Computed values

monoclinic HfO2 (space group P21/c), F on O's site next to Sc on Hf's site, in its lowest form at each charge; DFT-HSE06 (remark: the supercell may bias an open shell's anisotropy; not checked against measurements); Fermi level above E_V at which the stable charge state changes between +1 and 0, for a hydrostatic volume change of -1.5%: 0.238 eV; Fermi level above E_V at which the stable charge state changes between +1 and 0, for a hydrostatic volume change of +1.5%: 0.256 eV; thermodynamic transition level ε(+1/0) relative to the valence band maximum under -2% biaxial strain in the (001) plane: 0.259 eV; thermodynamic transition level ε(+1/0) relative to the valence band maximum under +2% biaxial strain in the (001) plane: 0.281 eV; defect level E(+1/0) − E_v, uniaxially stressed along [100] to -1% strain: 0.253 eV; defect level E(+1/0) − E_v, uniaxially stressed along [100] to +1% strain: 0.232 eV